DFT results

DFT (LDA) gives Cs$_{2}$BiSbN$_{2}$ [Cm, #8] (remark: doubtful: it includes the strain energy of another functional's geometry) an energy of mixing ΔE$_{mix}$ (reference states: CsBiN and CsSbN, both in space group C2/m) of -0.353 meV atom⁻¹.